Relaxed structures from a DFT study of these cases:
- the Σ3 (22-1)/(001)[1-10] asymmetric tilt grain boundary in fcc Cu; pulled along its normal at 0 K with the lateral lattice held, 42-site bicrystal 2.5 Å across at its narrowest with boundaries 13 Å apart
- a perfect crystal of fcc Cu; in its smallest cell

They can include metastable forms, forms that only their symmetry keeps from distorting, and reference structures, such as a clean host or a free molecule. Many lattices were held, and may come from another functional. Learned potentials proposed many of the starting structures, and made any amorphous part.

A periodic cell (42 Cu atoms), relaxed in r2SCAN with the lattice held, which leaves a tensile stress of 0.2 GPa along z:
42
Lattice="2.5334 0 0 0 7.6003 0 0 2.5734 25.4093" pbc="T T T"
Cu 1.896 1.829 0.922
Cu 1.899 6.942 1.119
Cu 1.895 4.508 1.277
Cu 0.628 2.911 2.681
Cu 1.891 0.71 3.115
Cu 0.627 6.062 3.226
Cu 1.895 4.178 4.328
Cu 0.626 1.935 4.91
Cu 1.895 7.322 5.338
Cu 0.628 5.332 6.093
Cu 1.895 3.187 6.65
Cu 0.631 1.019 7.198
Cu 1.897 6.586 7.874
Cu 0.63 4.417 8.423
Cu 1.898 2.273 8.979
Cu 0.631 7.883 9.733
Cu 1.898 5.669 10.162
Cu 0.632 3.426 10.745
Cu 1.9 1.54 11.844
Cu 0.632 6.893 11.957
Cu 1.898 4.692 12.392
Cu 0.63 3.094 13.792
Cu 0.633 8.26 13.951
Cu 0.63 5.773 14.15
Cu 1.898 1.93 15.728
Cu 1.897 4.383 15.73
Cu 1.897 7.038 15.822
Cu 0.63 5.698 17.527
Cu 0.631 3.18 17.554
Cu 0.63 8.28 17.575
Cu 1.897 4.453 19.344
Cu 1.897 6.976 19.326
Cu 1.897 9.531 19.361
Cu 0.63 5.72 21.136
Cu 0.63 8.243 21.119
Cu 0.63 3.198 21.155
Cu 1.897 6.994 22.925
Cu 1.898 9.495 22.905
Cu 1.896 4.475 22.954
Cu 0.631 3.137 24.658
Cu 0.629 5.792 24.75
Cu 0.631 8.244 24.751

A periodic cell (42 Cu atoms), relaxed in r2SCAN with the lattice held, which leaves a tensile stress of 4.5 GPa along z:
42
Lattice="2.5334 0 0 0 7.6003 0 0 2.5734 26.1716" pbc="T T T"
Cu 1.89 2.005 0.975
Cu 1.891 7.074 1.077
Cu 1.891 4.601 1.186
Cu 0.625 3.164 2.811
Cu 1.894 0.841 3.126
Cu 0.628 6.096 3.115
Cu 1.896 4.419 4.59
Cu 0.633 2.023 4.979
Cu 1.904 7.255 5.256
Cu 0.635 5.485 6.501
Cu 1.905 3.224 6.809
Cu 0.64 0.908 7.171
Cu 1.906 6.691 8.354
Cu 0.645 4.375 8.717
Cu 1.908 2.114 9.025
Cu 0.641 7.945 10.27
Cu 1.917 5.577 10.546
Cu 0.638 3.178 10.936
Cu 1.903 1.502 12.412
Cu 0.655 6.757 12.4
Cu 1.9 4.433 12.715
Cu 0.632 2.996 14.34
Cu 0.622 8.123 14.45
Cu 0.626 5.592 14.551
Cu 1.892 1.827 16.259
Cu 1.893 4.312 16.271
Cu 1.89 6.903 16.302
Cu 0.625 3.118 18.111
Cu 0.624 5.648 18.097
Cu 0.623 8.199 18.11
Cu 1.89 4.43 19.935
Cu 1.89 6.961 19.927
Cu 1.89 9.499 19.94
Cu 0.622 3.207 21.77
Cu 0.623 5.738 21.762
Cu 0.623 8.27 21.757
Cu 1.89 4.521 23.6
Cu 1.889 7.051 23.586
Cu 1.89 9.57 23.588
Cu 0.623 3.266 25.396
Cu 0.622 5.858 25.426
Cu 0.623 8.342 25.439

A periodic cell (42 Cu atoms), relaxed in r2SCAN with the lattice held, which leaves a tensile stress of 9.2 GPa along z:
42
Lattice="2.5334 0 0 0 7.6003 0 0 2.5734 26.9339" pbc="T T T"
Cu 1.886 2.064 1.012
Cu 1.888 7.118 1.088
Cu 1.895 4.627 1.169
Cu 0.631 3.26 2.912
Cu 0.639 6.089 3.136
Cu 1.931 0.893 3.185
Cu 1.907 4.502 4.789
Cu 0.659 2.066 5.093
Cu 1.912 7.214 5.284
Cu 0.646 5.586 6.785
Cu 1.921 3.242 6.999
Cu 0.648 0.836 7.25
Cu 1.915 6.773 8.723
Cu 0.655 4.367 8.975
Cu 1.914 2.023 9.19
Cu 0.647 7.994 10.689
Cu 1.925 5.54 10.881
Cu 0.641 3.105 11.187
Cu 1.906 1.518 12.838
Cu 0.659 6.716 12.789
Cu 1.9 4.349 13.063
Cu 0.63 2.979 14.805
Cu 0.624 8.089 14.887
Cu 0.623 5.543 14.961
Cu 1.892 1.801 16.746
Cu 1.889 4.302 16.765
Cu 1.889 6.871 16.774
Cu 0.623 3.108 18.643
Cu 0.62 5.641 18.635
Cu 0.624 8.184 18.638
Cu 1.888 4.43 20.516
Cu 1.889 6.963 20.51
Cu 1.888 9.497 20.518
Cu 0.621 3.216 22.397
Cu 0.621 5.75 22.39
Cu 0.621 8.282 22.388
Cu 1.887 4.538 24.272
Cu 1.888 7.072 24.265
Cu 1.889 9.595 24.27
Cu 0.62 3.308 26.134
Cu 0.621 5.877 26.142
Cu 0.624 8.378 26.161

A periodic cell (42 Cu atoms), relaxed in r2SCAN with the lattice held, which leaves a tensile stress of 13.3 GPa along z:
42
Lattice="2.5334 0 0 0 7.6003 0 0 2.5734 27.6962" pbc="T T T"
Cu 1.886 2.08 1.048
Cu 1.893 7.129 1.114
Cu 1.895 4.63 1.185
Cu 0.631 3.284 3.003
Cu 0.637 6.084 3.205
Cu 1.915 0.904 3.266
Cu 1.906 4.516 4.95
Cu 0.65 2.075 5.228
Cu 1.911 7.21 5.397
Cu 0.645 5.611 7.001
Cu 1.915 3.238 7.198
Cu 0.646 0.814 7.419
Cu 1.914 6.785 9.003
Cu 0.646 4.365 9.226
Cu 1.912 1.991 9.422
Cu 0.647 7.993 11.025
Cu 1.91 5.529 11.195
Cu 0.64 3.085 11.474
Cu 1.907 1.521 13.22
Cu 0.639 6.7 13.156
Cu 1.902 4.321 13.42
Cu 0.635 2.979 15.241
Cu 0.636 8.08 15.307
Cu 0.632 5.528 15.376
Cu 1.9 1.795 17.222
Cu 1.897 4.305 17.245
Cu 1.899 6.863 17.244
Cu 0.629 3.108 19.17
Cu 0.63 5.643 19.166
Cu 0.63 8.182 19.165
Cu 1.894 4.433 21.097
Cu 1.894 6.967 21.092
Cu 1.895 9.5 21.099
Cu 0.625 3.222 23.028
Cu 0.625 5.755 23.023
Cu 0.626 8.288 23.022
Cu 1.89 4.544 24.954
Cu 1.891 7.079 24.95
Cu 1.891 9.605 24.954
Cu 0.622 3.321 26.875
Cu 0.621 5.879 26.875
Cu 0.627 8.389 26.896

A periodic cell (42 Cu atoms), relaxed in r2SCAN with the lattice held, which leaves a tensile stress of 16.7 GPa along z:
42
Lattice="2.5334 0 0 0 7.6003 0 0 2.5734 28.4585" pbc="T T T"
Cu 1.901 2.087 1.084
Cu 1.899 7.133 1.15
Cu 1.913 4.627 1.208
Cu 0.645 3.301 3.094
Cu 0.645 6.084 3.283
Cu 1.922 0.914 3.355
Cu 1.915 4.529 5.106
Cu 0.653 2.085 5.367
Cu 1.916 7.215 5.527
Cu 0.65 5.635 7.211
Cu 1.917 3.24 7.398
Cu 0.648 0.806 7.599
Cu 1.916 6.803 9.276
Cu 0.645 4.368 9.477
Cu 1.911 1.973 9.663
Cu 0.65 7.994 11.348
Cu 1.906 5.523 11.506
Cu 0.635 3.077 11.772
Cu 0.627 6.694 13.519
Cu 1.905 1.522 13.597
Cu 1.893 4.308 13.781
Cu 0.626 2.978 15.669
Cu 0.65 8.073 15.729
Cu 0.623 5.52 15.791
Cu 1.905 1.788 17.694
Cu 1.89 4.305 17.718
Cu 1.904 6.855 17.713
Cu 0.628 3.102 19.693
Cu 0.631 5.638 19.691
Cu 0.639 8.175 19.69
Cu 1.895 4.427 21.675
Cu 1.904 6.962 21.67
Cu 1.9 9.496 21.676
Cu 0.63 3.217 23.662
Cu 0.634 5.751 23.655
Cu 0.637 8.283 23.654
Cu 1.899 4.54 25.64
Cu 1.905 7.078 25.638
Cu 1.9 9.604 25.643
Cu 0.631 3.324 27.62
Cu 0.637 5.876 27.613
Cu 0.639 8.392 27.641

A periodic cell (42 Cu atoms), relaxed in r2SCAN with the lattice held, which leaves a tensile stress of 19.5 GPa along z:
42
Lattice="2.5334 0 0 0 7.6003 0 0 2.5734 29.2207" pbc="T T T"
Cu 1.893 2.091 1.106
Cu 1.914 4.625 1.22
Cu 1.906 7.138 1.166
Cu 0.643 3.309 3.17
Cu 1.921 0.921 3.435
Cu 0.65 6.094 3.354
Cu 1.919 4.53 5.244
Cu 0.656 2.089 5.501
Cu 1.922 7.217 5.656
Cu 0.655 5.645 7.409
Cu 1.917 3.236 7.593
Cu 0.647 0.798 7.784
Cu 1.919 6.804 9.537
Cu 0.643 4.368 9.727
Cu 1.913 1.957 9.911
Cu 0.651 7.987 11.666
Cu 1.899 5.514 11.82
Cu 0.635 3.073 12.077
Cu 0.625 6.688 13.885
Cu 1.906 1.52 13.977
Cu 1.897 4.296 14.151
Cu 0.639 2.98 16.101
Cu 0.612 5.516 16.215
Cu 0.655 8.069 16.158
Cu 1.914 1.784 18.171
Cu 1.882 4.306 18.199
Cu 1.903 6.851 18.189
Cu 0.626 3.104 20.221
Cu 0.627 5.638 20.221
Cu 0.644 8.175 20.218
Cu 1.907 6.963 22.247
Cu 1.893 4.43 22.257
Cu 1.898 9.497 22.259
Cu 0.627 3.221 24.295
Cu 0.636 5.755 24.285
Cu 0.635 8.287 24.285
Cu 1.904 4.544 26.321
Cu 1.902 7.08 26.321
Cu 1.895 9.609 26.324
Cu 0.636 5.876 28.342
Cu 0.628 3.328 28.354
Cu 0.64 8.397 28.374

A periodic cell (42 Cu atoms), relaxed in r2SCAN with the lattice held, which leaves a tensile stress of 21.7 GPa along z:
42
Lattice="2.5334 0 0 0 7.6003 0 0 2.5734 29.983" pbc="T T T"
Cu 1.882 2.087 1.123
Cu 1.906 4.615 1.229
Cu 1.916 7.132 1.175
Cu 0.633 3.308 3.239
Cu 0.644 6.094 3.416
Cu 1.908 0.919 3.521
Cu 1.907 4.532 5.378
Cu 0.644 2.091 5.636
Cu 1.913 7.226 5.801
Cu 0.646 5.653 7.607
Cu 1.914 3.233 7.793
Cu 0.649 0.792 7.98
Cu 1.914 6.805 9.8
Cu 0.647 4.365 9.988
Cu 1.915 1.946 10.173
Cu 0.648 7.968 11.973
Cu 1.914 5.508 12.145
Cu 0.645 3.067 12.401
Cu 0.645 6.683 14.258
Cu 1.914 1.51 14.365
Cu 1.906 4.292 14.542
Cu 0.638 2.988 16.557
Cu 0.652 8.071 16.606
Cu 0.629 5.516 16.657
Cu 1.911 1.784 18.665
Cu 1.891 4.309 18.696
Cu 1.91 6.851 18.677
Cu 0.625 3.102 20.763
Cu 0.634 5.637 20.76
Cu 0.648 8.173 20.76
Cu 1.889 4.426 22.843
Cu 1.911 6.959 22.834
Cu 1.901 9.494 22.847
Cu 0.622 3.216 24.93
Cu 0.631 5.748 24.919
Cu 0.646 8.281 24.917
Cu 1.886 4.538 27.003
Cu 1.908 7.073 27.003
Cu 1.903 9.603 27.005
Cu 0.627 3.324 29.085
Cu 0.623 5.867 29.068
Cu 0.649 8.391 29.102

A periodic cell (42 Cu atoms), relaxed in r2SCAN with the lattice held, which leaves a tensile stress of 22.2 GPa along z:
42
Lattice="2.5334 0 0 0 7.6003 0 0 2.5734 30.1736" pbc="T T T"
Cu 1.871 2.098 1.123
Cu 1.918 4.625 1.227
Cu 1.927 7.143 1.171
Cu 0.64 3.319 3.254
Cu 0.656 6.097 3.41
Cu 1.919 0.926 3.543
Cu 1.918 4.545 5.409
Cu 0.655 2.104 5.668
Cu 1.924 7.249 5.851
Cu 0.656 5.663 7.653
Cu 1.923 3.243 7.843
Cu 0.656 0.804 8.031
Cu 1.923 6.81 9.863
Cu 0.655 4.371 10.051
Cu 1.921 1.951 10.242
Cu 0.655 7.963 12.043
Cu 1.92 5.511 12.226
Cu 0.649 3.068 12.482
Cu 0.649 6.685 14.35
Cu 1.929 1.516 14.49
Cu 1.897 4.292 14.638
Cu 0.637 2.982 16.663
Cu 0.691 8.064 16.722
Cu 0.593 5.51 16.768
Cu 1.936 1.778 18.787
Cu 1.863 4.302 18.818
Cu 1.912 6.844 18.801
Cu 0.623 3.098 20.896
Cu 0.618 5.633 20.895
Cu 0.663 8.168 20.893
Cu 1.88 4.425 22.989
Cu 1.912 6.957 22.978
Cu 1.914 9.493 22.99
Cu 0.628 3.219 25.085
Cu 0.622 5.751 25.074
Cu 0.653 8.284 25.072
Cu 1.88 4.545 27.169
Cu 1.905 7.08 27.167
Cu 1.918 9.61 27.171
Cu 0.613 5.876 29.246
Cu 0.628 3.335 29.264
Cu 0.664 8.401 29.278

A periodic cell (42 Cu atoms), relaxed in PBEsol with the lattice held, which leaves a tensile stress of 0.2 GPa along z:
42
Lattice="2.5238 0 0 0 7.5715 0 0 2.5637 25.313" pbc="T T T"
Cu 1.891 1.817 0.91
Cu 1.886 6.912 1.105
Cu 1.896 4.486 1.264
Cu 0.634 2.894 2.662
Cu 1.907 0.703 3.095
Cu 0.636 6.035 3.203
Cu 1.898 4.157 4.302
Cu 0.641 1.921 4.884
Cu 1.898 7.287 5.31
Cu 0.637 5.304 6.062
Cu 1.901 3.169 6.617
Cu 0.637 1.01 7.164
Cu 1.899 6.554 7.834
Cu 0.638 4.394 8.383
Cu 1.899 2.259 8.938
Cu 0.637 7.847 9.688
Cu 1.899 5.643 10.115
Cu 0.635 3.407 10.698
Cu 1.896 1.528 11.793
Cu 0.638 6.861 11.903
Cu 1.894 4.672 12.337
Cu 0.63 3.078 13.733
Cu 0.629 8.225 13.892
Cu 0.629 5.749 14.088
Cu 1.891 1.92 15.661
Cu 1.891 4.363 15.664
Cu 1.89 7.009 15.755
Cu 0.628 3.165 17.48
Cu 0.627 5.674 17.453
Cu 0.628 8.245 17.5
Cu 1.89 6.946 19.246
Cu 1.889 4.434 19.262
Cu 1.889 9.492 19.279
Cu 0.627 5.696 21.048
Cu 0.627 8.209 21.031
Cu 0.627 3.183 21.065
Cu 1.889 6.964 22.83
Cu 1.889 9.456 22.811
Cu 1.89 4.455 22.856
Cu 0.626 3.121 24.556
Cu 0.63 5.765 24.646
Cu 0.627 8.209 24.65

A periodic cell (42 Cu atoms), relaxed in PBEsol with the lattice held, which leaves a tensile stress of 4.6 GPa along z:
42
Lattice="2.5238 0 0 0 7.5715 0 0 2.5637 26.0724" pbc="T T T"
Cu 1.887 1.996 0.962
Cu 1.889 7.048 1.064
Cu 1.886 4.583 1.173
Cu 0.623 3.148 2.789
Cu 1.878 0.838 3.107
Cu 0.623 6.075 3.096
Cu 1.884 4.4 4.558
Cu 0.618 2.014 4.953
Cu 1.885 7.227 5.231
Cu 0.622 5.459 6.463
Cu 1.883 3.211 6.774
Cu 0.623 0.906 7.139
Cu 1.884 6.662 8.309
Cu 0.622 4.358 8.674
Cu 1.885 2.11 8.984
Cu 0.623 7.913 10.216
Cu 1.884 5.556 10.495
Cu 0.623 3.169 10.888
Cu 0.622 6.731 12.341
Cu 1.885 1.495 12.352
Cu 1.886 4.42 12.658
Cu 0.624 2.986 14.276
Cu 0.625 8.093 14.384
Cu 0.625 5.573 14.486
Cu 1.887 1.822 16.186
Cu 1.887 4.298 16.201
Cu 1.887 6.88 16.231
Cu 0.625 3.109 18.032
Cu 0.625 5.629 18.02
Cu 0.625 8.171 18.031
Cu 1.887 6.937 19.842
Cu 1.887 4.415 19.85
Cu 1.887 9.465 19.855
Cu 0.625 3.196 21.678
Cu 0.625 5.718 21.67
Cu 0.625 8.24 21.666
Cu 1.888 4.504 23.501
Cu 1.887 7.025 23.488
Cu 1.887 9.533 23.49
Cu 0.626 3.254 25.29
Cu 0.625 5.835 25.32
Cu 0.625 8.31 25.335

A periodic cell (42 Cu atoms), relaxed in PBEsol with the lattice held, which leaves a tensile stress of 9.4 GPa along z:
42
Lattice="2.5238 0 0 0 7.5715 0 0 2.5637 26.8317" pbc="T T T"
Cu 1.882 2.055 1.002
Cu 1.884 7.09 1.077
Cu 1.885 4.609 1.156
Cu 0.624 3.248 2.893
Cu 0.625 6.063 3.115
Cu 1.894 0.887 3.167
Cu 1.887 4.484 4.763
Cu 0.63 2.054 5.067
Cu 1.886 7.183 5.26
Cu 0.625 5.556 6.752
Cu 1.888 3.222 6.967
Cu 0.623 0.827 7.219
Cu 1.885 6.736 8.683
Cu 0.622 4.34 8.936
Cu 1.882 2.007 9.151
Cu 0.622 7.949 10.643
Cu 1.88 5.509 10.834
Cu 0.62 3.078 11.139
Cu 0.617 6.673 12.735
Cu 1.881 1.498 12.785
Cu 1.884 4.315 13.007
Cu 0.622 2.954 14.744
Cu 0.618 8.044 14.824
Cu 0.624 5.508 14.899
Cu 1.882 1.781 16.677
Cu 1.884 4.274 16.697
Cu 1.883 6.833 16.705
Cu 0.621 3.086 18.566
Cu 0.622 5.61 18.559
Cu 0.621 8.142 18.561
Cu 1.883 4.405 20.433
Cu 1.883 6.929 20.426
Cu 1.883 9.453 20.434
Cu 0.622 3.197 22.305
Cu 0.623 5.722 22.3
Cu 0.62 8.245 22.298
Cu 1.883 4.516 24.173
Cu 1.883 7.041 24.166
Cu 1.883 9.556 24.171
Cu 0.622 3.294 26.028
Cu 0.621 5.852 26.036
Cu 0.622 8.345 26.055

A periodic cell (42 Cu atoms), relaxed in PBEsol with the lattice held, which leaves a tensile stress of 13.7 GPa along z:
42
Lattice="2.5238 0 0 0 7.5715 0 0 2.5637 27.5911" pbc="T T T"
Cu 1.879 2.066 1.035
Cu 1.876 7.099 1.104
Cu 1.882 4.607 1.171
Cu 0.622 3.268 2.983
Cu 1.895 0.897 3.246
Cu 0.622 6.056 3.183
Cu 1.885 4.495 4.92
Cu 0.63 2.061 5.201
Cu 1.885 7.176 5.369
Cu 0.624 5.582 6.966
Cu 1.891 3.219 7.162
Cu 0.625 0.802 7.383
Cu 1.887 6.752 8.962
Cu 0.631 4.336 9.183
Cu 1.887 1.972 9.378
Cu 0.624 7.951 10.976
Cu 1.895 5.494 11.144
Cu 0.626 3.058 11.424
Cu 0.64 6.658 13.098
Cu 1.886 1.498 13.162
Cu 1.886 4.287 13.362
Cu 0.623 2.948 15.172
Cu 0.614 8.029 15.241
Cu 0.616 5.489 15.309
Cu 1.878 1.769 17.147
Cu 1.882 4.27 17.171
Cu 1.877 6.818 17.171
Cu 0.617 3.078 19.088
Cu 0.616 5.604 19.085
Cu 0.616 8.133 19.083
Cu 1.878 4.4 21.008
Cu 1.878 6.925 21.003
Cu 1.878 9.448 21.009
Cu 0.616 3.195 22.933
Cu 0.616 5.72 22.927
Cu 0.616 8.244 22.926
Cu 1.88 7.042 24.847
Cu 1.877 4.516 24.85
Cu 1.877 9.558 24.853
Cu 0.615 3.301 26.765
Cu 0.618 5.849 26.764
Cu 0.617 8.351 26.789

A periodic cell (42 Cu atoms), relaxed in PBEsol with the lattice held, which leaves a tensile stress of 17.2 GPa along z:
42
Lattice="2.5238 0 0 0 7.5715 0 0 2.5637 28.3505" pbc="T T T"
Cu 1.881 2.073 1.067
Cu 1.888 7.103 1.131
Cu 1.885 4.605 1.189
Cu 0.623 3.282 3.068
Cu 1.891 0.904 3.33
Cu 0.627 6.057 3.256
Cu 1.887 4.502 5.071
Cu 0.627 2.067 5.336
Cu 1.885 7.18 5.496
Cu 0.624 5.6 7.17
Cu 1.888 3.217 7.358
Cu 0.625 0.794 7.562
Cu 1.886 6.762 9.227
Cu 0.628 4.338 9.431
Cu 1.889 1.955 9.619
Cu 0.625 7.947 11.293
Cu 1.894 5.488 11.453
Cu 0.628 3.053 11.718
Cu 1.891 1.499 13.533
Cu 0.636 6.651 13.458
Cu 1.887 4.273 13.72
Cu 0.625 2.949 15.598
Cu 0.619 5.482 15.721
Cu 0.625 8.024 15.657
Cu 1.885 1.764 17.615
Cu 1.882 4.271 17.642
Cu 1.884 6.812 17.636
Cu 0.623 3.076 19.608
Cu 0.621 5.603 19.608
Cu 0.623 8.129 19.604
Cu 1.884 4.398 21.584
Cu 1.884 6.924 21.577
Cu 1.885 9.447 21.585
Cu 0.622 3.195 23.561
Cu 0.622 5.719 23.555
Cu 0.624 8.243 23.555
Cu 1.883 4.516 25.532
Cu 1.885 7.043 25.53
Cu 1.884 9.56 25.534
Cu 0.622 3.306 27.502
Cu 0.621 5.848 27.496
Cu 0.625 8.355 27.525

A periodic cell (42 Cu atoms), relaxed in PBEsol with the lattice held, which leaves a tensile stress of 20.2 GPa along z:
42
Lattice="2.5238 0 0 0 7.5715 0 0 2.5637 29.1099" pbc="T T T"
Cu 1.885 2.07 1.089
Cu 1.879 7.1 1.147
Cu 1.884 4.597 1.205
Cu 0.626 3.283 3.144
Cu 0.626 6.049 3.32
Cu 1.895 0.901 3.408
Cu 1.89 4.5 5.208
Cu 0.632 2.066 5.465
Cu 1.891 7.181 5.625
Cu 0.63 5.609 7.366
Cu 1.894 3.211 7.551
Cu 0.631 0.783 7.745
Cu 1.893 6.765 9.487
Cu 0.634 4.336 9.681
Cu 1.894 1.937 9.865
Cu 0.632 7.939 11.607
Cu 1.899 5.48 11.765
Cu 0.631 3.045 12.023
Cu 0.64 6.644 13.823
Cu 1.893 1.494 13.908
Cu 1.888 4.263 14.087
Cu 0.63 2.95 16.027
Cu 0.61 5.476 16.142
Cu 0.623 8.018 16.083
Cu 1.888 1.758 18.088
Cu 1.876 4.269 18.118
Cu 1.879 6.807 18.108
Cu 0.617 3.072 20.132
Cu 0.617 5.598 20.131
Cu 0.621 8.124 20.129
Cu 1.88 4.394 22.159
Cu 1.884 6.918 22.151
Cu 1.879 9.443 22.16
Cu 0.616 3.192 24.189
Cu 0.623 5.716 24.181
Cu 0.618 8.238 24.18
Cu 1.883 4.511 26.209
Cu 1.885 7.038 26.209
Cu 1.876 9.556 26.212
Cu 0.62 3.304 28.232
Cu 0.624 5.84 28.223
Cu 0.617 8.351 28.253

A periodic cell (42 Cu atoms), relaxed in PBEsol with the lattice held, which leaves a tensile stress of 22.5 GPa along z:
42
Lattice="2.5238 0 0 0 7.5715 0 0 2.5637 29.8693" pbc="T T T"
Cu 1.874 2.069 1.104
Cu 1.873 4.592 1.212
Cu 1.906 7.098 1.157
Cu 0.614 3.288 3.211
Cu 0.624 6.054 3.381
Cu 1.877 0.903 3.489
Cu 1.879 4.503 5.34
Cu 0.616 2.07 5.598
Cu 1.881 7.191 5.767
Cu 0.618 5.617 7.559
Cu 1.879 3.209 7.748
Cu 0.618 0.78 7.938
Cu 1.879 6.764 9.746
Cu 0.619 4.335 9.935
Cu 1.882 1.927 10.123
Cu 0.617 7.925 11.918
Cu 1.885 5.473 12.085
Cu 0.625 3.041 12.344
Cu 0.629 6.64 14.194
Cu 1.881 1.487 14.297
Cu 1.894 4.256 14.472
Cu 0.634 2.953 16.474
Cu 0.599 8.017 16.526
Cu 0.635 5.475 16.579
Cu 1.879 1.757 18.576
Cu 1.898 4.272 18.609
Cu 1.877 6.805 18.594
Cu 0.632 3.073 20.667
Cu 0.622 5.598 20.667
Cu 0.616 8.124 20.665
Cu 1.888 4.395 22.743
Cu 1.876 6.916 22.733
Cu 1.891 9.443 22.743
Cu 0.632 3.192 24.82
Cu 0.613 5.714 24.81
Cu 0.622 8.237 24.809
Cu 1.881 4.51 26.886
Cu 1.876 7.037 26.886
Cu 1.897 9.557 26.888
Cu 0.608 5.836 28.944
Cu 0.629 3.302 28.959
Cu 0.63 8.352 28.977

A periodic cell (42 Cu atoms), relaxed in PBEsol with the lattice held, which leaves a tensile stress of 23.4 GPa along z:
42
Lattice="2.5238 0 0 0 7.5715 0 0 2.5637 30.249" pbc="T T T"
Cu 1.852 2.068 1.105
Cu 1.873 4.587 1.208
Cu 1.931 7.098 1.152
Cu 0.608 3.287 3.239
Cu 0.632 6.047 3.381
Cu 1.881 0.899 3.532
Cu 1.879 4.51 5.398
Cu 0.619 2.077 5.66
Cu 1.881 7.214 5.858
Cu 0.616 5.625 7.654
Cu 1.878 3.218 7.846
Cu 0.618 0.788 8.039
Cu 1.879 6.77 9.872
Cu 0.618 4.343 10.062
Cu 1.881 1.932 10.254
Cu 0.616 7.92 12.06
Cu 1.884 5.478 12.245
Cu 0.625 3.045 12.506
Cu 0.629 6.65 14.377
Cu 1.872 1.497 14.503
Cu 1.904 4.264 14.666
Cu 0.655 2.966 16.7
Cu 0.561 8.027 16.75
Cu 0.647 5.485 16.798
Cu 1.874 1.765 18.821
Cu 1.859 6.812 18.836
Cu 1.919 4.282 18.854
Cu 0.647 3.079 20.933
Cu 0.62 5.604 20.934
Cu 0.601 8.13 20.932
Cu 1.896 4.4 23.032
Cu 1.866 6.922 23.021
Cu 1.896 9.448 23.034
Cu 0.638 3.194 25.131
Cu 0.607 5.717 25.121
Cu 0.623 8.24 25.119
Cu 1.877 4.512 27.218
Cu 1.869 7.037 27.219
Cu 1.91 9.557 27.219
Cu 0.636 3.303 29.314
Cu 0.589 5.834 29.299
Cu 0.646 8.351 29.332

A periodic cell (42 Cu atoms), relaxed in RPBE with the lattice held, which leaves a tensile stress of 0.2 GPa along z:
42
Lattice="2.6022 0 0 0 7.8066 0 0 2.6433 26.0991" pbc="T T T"
Cu 1.948 1.868 0.942
Cu 1.948 7.118 1.144
Cu 1.949 4.612 1.299
Cu 0.649 2.975 2.748
Cu 1.959 0.719 3.199
Cu 0.651 6.219 3.306
Cu 1.951 4.278 4.44
Cu 0.653 1.976 5.042
Cu 1.949 7.516 5.489
Cu 0.648 5.464 6.251
Cu 1.951 3.264 6.827
Cu 0.648 1.043 7.397
Cu 1.95 6.753 8.076
Cu 0.648 4.53 8.647
Cu 1.948 2.332 9.225
Cu 0.648 8.084 9.983
Cu 1.946 5.819 10.432
Cu 0.645 3.521 11.035
Cu 1.947 1.577 12.16
Cu 0.64 7.078 12.274
Cu 1.945 4.823 12.725
Cu 0.644 3.183 14.169
Cu 0.655 8.486 14.326
Cu 0.646 5.931 14.531
Cu 1.95 1.983 16.15
Cu 1.947 4.505 16.159
Cu 1.95 7.229 16.247
Cu 0.647 3.265 18.026
Cu 0.646 5.854 18.002
Cu 0.648 8.502 18.047
Cu 1.948 7.163 19.849
Cu 1.947 4.571 19.864
Cu 1.949 9.786 19.881
Cu 0.647 3.279 21.721
Cu 0.646 5.87 21.706
Cu 0.647 8.462 21.689
Cu 1.949 7.177 23.543
Cu 1.949 9.746 23.524
Cu 1.947 4.587 23.567
Cu 0.646 3.213 25.324
Cu 0.646 5.934 25.41
Cu 0.648 8.457 25.419

A periodic cell (42 Cu atoms), relaxed in RPBE with the lattice held, which leaves a tensile stress of 3.6 GPa along z:
42
Lattice="2.6022 0 0 0 7.8066 0 0 2.6433 26.8821" pbc="T T T"
Cu 1.947 2.033 0.993
Cu 1.946 7.243 1.109
Cu 1.946 4.701 1.217
Cu 0.645 3.207 2.873
Cu 1.945 0.841 3.219
Cu 0.644 6.258 3.217
Cu 1.946 4.497 4.686
Cu 0.642 2.057 5.121
Cu 1.946 7.47 5.444
Cu 0.645 5.596 6.632
Cu 1.946 3.3 6.994
Cu 0.647 0.958 7.41
Cu 1.947 6.841 8.526
Cu 0.647 4.5 8.941
Cu 1.948 2.205 9.302
Cu 0.646 8.138 10.491
Cu 1.95 5.742 10.814
Cu 0.646 3.303 11.249
Cu 1.948 1.541 12.719
Cu 0.648 6.959 12.716
Cu 1.947 4.592 13.063
Cu 0.647 3.097 14.717
Cu 0.645 8.363 14.828
Cu 0.646 5.766 14.943
Cu 1.947 1.891 16.688
Cu 1.946 4.444 16.707
Cu 1.947 7.107 16.737
Cu 0.645 3.212 18.594
Cu 0.645 5.811 18.583
Cu 0.646 8.432 18.593
Cu 1.947 4.553 20.47
Cu 1.946 7.153 20.462
Cu 1.947 9.759 20.475
Cu 0.645 5.89 22.348
Cu 0.646 8.49 22.343
Cu 0.645 3.29 22.355
Cu 1.946 4.632 24.235
Cu 1.947 7.231 24.224
Cu 1.946 9.818 24.224
Cu 0.645 3.336 26.081
Cu 0.646 5.998 26.11
Cu 0.645 8.552 26.13

A periodic cell (42 Cu atoms), relaxed in RPBE with the lattice held, which leaves a tensile stress of 7.0 GPa along z:
42
Lattice="2.6022 0 0 0 7.8066 0 0 2.6433 27.665" pbc="T T T"
Cu 1.953 2.117 1.026
Cu 1.95 7.308 1.106
Cu 1.953 4.747 1.186
Cu 0.652 3.342 2.975
Cu 0.649 6.26 3.211
Cu 1.95 0.916 3.264
Cu 1.951 4.62 4.902
Cu 0.645 2.118 5.223
Cu 1.947 7.413 5.426
Cu 0.647 5.724 6.951
Cu 1.946 3.323 7.18
Cu 0.647 0.86 7.449
Cu 1.948 6.94 8.944
Cu 0.647 4.477 9.212
Cu 1.95 2.076 9.44
Cu 0.647 8.195 10.966
Cu 1.949 5.681 11.17
Cu 0.65 3.178 11.49
Cu 0.649 6.882 13.129
Cu 1.949 1.539 13.182
Cu 1.953 4.456 13.418
Cu 0.651 3.049 15.206
Cu 0.649 8.296 15.287
Cu 0.653 5.679 15.366
Cu 1.952 1.838 17.196
Cu 1.953 4.409 17.219
Cu 1.951 7.045 17.225
Cu 0.651 3.181 19.143
Cu 0.652 5.785 19.137
Cu 0.651 8.394 19.139
Cu 1.952 4.541 21.066
Cu 1.952 7.143 21.062
Cu 1.952 9.746 21.068
Cu 0.651 3.296 22.995
Cu 0.651 5.897 22.991
Cu 0.651 8.5 22.989
Cu 1.952 4.654 24.92
Cu 1.952 7.258 24.914
Cu 1.953 9.851 24.919
Cu 0.651 3.395 26.833
Cu 0.652 6.031 26.838
Cu 0.651 8.601 26.862
